First-principles data

compound & symmetry & case & functional & remark & ¹⁷⁷Hf Fermi contact hyperfine interaction [MHz] & ¹⁷⁷Hf dipolar HFC A$_{dip}$ (A∥ = A$_{iso}$ + 2A_dip) [MHz] \\
\hline
monoclinic HfO$_2$ & P2$_1$/c, monoclinic & lanthanum–lanthanum complex (La$_\text{Hf}$–La$_\text{Hf}$), charge -1, spin 1/2, about C1 symmetry, nucleus: Hf with 7 O at 2.05 to 2.24 Å, 2.15 Å from the atom with the most spin & PBEsol on HSE06 geometries & this charge is never the stable one; the isotropic part lacks core polarization & -14.4 & -0.56 \\